Calculated properties

Formula & Case & Method & Remark & Result \\
\hline
amorphous In-Ga-Zn oxide (In:Ga:Zn = 10:1:1) & In atom (neighbours O at 2.02, 2.03 and 2.06 Å; H at 1.79 Å; nearest metal Ga at 3.37 Å; 1.79 Å from the defect) at an O vacancy holding one H (charge +1; as H on metal; the missing O was bonded to 3 In; nearest metals In at 1.8 Å, In at 2.2 Å, In at 2.3 Å, In at 3.2 Å and In at 3.6 Å) & LAK ΔSCF on r2SCAN geometries & not checked against measurements; a learned potential made the glass; without the cell's charged background, about 0.2 eV higher per unit of positive charge & core-electron binding energy shift ΔCEBE of In 3d from the In mean in the defect-free film 0.58 eV \\
bond scission of adsorbed SiHOH that gives OH* and SiH* on Si-terminated MoSi$_2$(112) with the tetragonal crystal structure & - & optB88-vdW//rev-vdW-DF2 & the same calculation in rev-vdW-DF2 missed its lab check & reaction barrier measured from the adsorbed reactant 0.40 eV \\
single Ti atom adsorbed on a free-standing buckled antimonene monolayer & - & rev-vdW-DF2 & such values missed their lab check & (0/+1) charge transition level above the VBM 0.04 eV; (0/+1) charge transition level below the CBM 1.18 eV; ε(+1/0) vs. vacuum -4.92 eV; (−1/0) charge transition level above the VBM 1.06 eV; (−1/0) charge transition level below the CBM 0.16 eV; ε(0/-1) vs. vacuum -3.90 eV \\
the gas-phase dissociation CFI3 → CFI2 + I & - & ωB97M-V//ωB97X-D3(BJ) & not checked against measurements & bond strength (BDE, 0 K) 1.77 eV \\